{"formula": "Fr2SeF6", "sg": "P-3m1", "xc": "r2SCAN + spin-orbit coupling", "spin splitting of the valence band [meV]": 0.00, "linear-in-k valence-band spin-splitting parameter [eV Å]": 0.00, "spin splitting of the conduction band [meV]": 0.00, "conduction-band spin-splitting coefficient α [eV Å]": 0.00}
{"formula": "Li6Ac2O5(O2)", "sg": "P-1", "xc": "r2SCAN + spin-orbit coupling", "spin splitting of the valence band [meV]": 0.00, "linear-in-k valence-band spin-splitting parameter [eV Å]": 0.00, "spin splitting of the conduction band [meV]": 0.00, "conduction-band spin-splitting coefficient α [eV Å]": 0.00}
{"formula": "C19H15ClN4O", "sg": "Cc", "xc": "r2SCAN + spin-orbit coupling", "spin splitting of the valence band [meV]": 0.00, "spin splitting of the conduction band [meV]": 0.00}
{"formula": "potassium copper tantalum selenide K2CuTaSe4", "sg": "Fddd", "xc": "r2SCAN + spin-orbit coupling", "spin splitting of the valence band [meV]": 0.00, "linear-in-k valence-band spin-splitting parameter [eV Å]": 0.00, "spin splitting of the conduction band [meV]": 0.00, "conduction-band spin-splitting coefficient α [eV Å]": 0.00}
{"formula": "indium tin chloride InSn3Cl7", "sg": "C2/m", "xc": "r2SCAN + spin-orbit coupling", "spin splitting of the valence band [meV]": 0.00, "linear-in-k valence-band spin-splitting parameter [eV Å]": 0.00, "spin splitting of the conduction band [meV]": 0.00, "conduction-band spin-splitting coefficient α [eV Å]": 0.00}
{"formula": "BaAg2SnTeSe3", "sg": "P1", "xc": "r2SCAN + spin-orbit coupling", "spin splitting of the valence band [meV]": 5, "linear-in-k valence-band spin-splitting parameter [eV Å]": 0.19, "spin splitting of the conduction band [meV]": 5, "conduction-band spin-splitting coefficient α [eV Å]": 0.22}
{"formula": "rubidium gallium chloride Rb5GaCl6", "sg": "C2/m", "xc": "r2SCAN + spin-orbit coupling", "spin splitting of the valence band [meV]": 0.00, "linear-in-k valence-band spin-splitting parameter [eV Å]": 0.00, "spin splitting of the conduction band [meV]": 0.00, "conduction-band spin-splitting coefficient α [eV Å]": 0.00}
{"formula": "francium lithium gallium fluoride Fr2LiGaF6", "sg": "P-3m1", "xc": "r2SCAN + spin-orbit coupling", "spin splitting of the valence band [meV]": 0.00, "linear-in-k valence-band spin-splitting parameter [eV Å]": 0.00, "spin splitting of the conduction band [meV]": 0.00, "conduction-band spin-splitting coefficient α [eV Å]": 0.00}
{"formula": "yttrium zinc nitride YZn3N3", "sg": "P63/mmc", "xc": "r2SCAN + spin-orbit coupling", "spin splitting of the valence band [meV]": 0.00, "linear-in-k valence-band spin-splitting parameter [eV Å]": 0.00, "spin splitting of the conduction band [meV]": 0.00, "conduction-band spin-splitting coefficient α [eV Å]": 0.00}
{"formula": "RbInP2S7", "sg": "C2", "xc": "r2SCAN + spin-orbit coupling", "spin splitting of the valence band [meV]": 0.00, "spin splitting of the conduction band [meV]": 5}
{"formula": "C14H12N4O3", "sg": "P-1", "xc": "r2SCAN + spin-orbit coupling", "spin splitting of the valence band [meV]": 0.00, "linear-in-k valence-band spin-splitting parameter [eV Å]": 0.00, "spin splitting of the conduction band [meV]": 0.00, "conduction-band spin-splitting coefficient α [eV Å]": 0.00}
{"formula": "bixbyite In2O3", "sg": "Ia-3", "xc": "r2SCAN + spin-orbit coupling", "spin splitting of the valence band [meV]": 0.00, "linear-in-k valence-band spin-splitting parameter [eV Å]": 0.00, "spin splitting of the conduction band [meV]": 0.00, "conduction-band spin-splitting coefficient α [eV Å]": 0.00}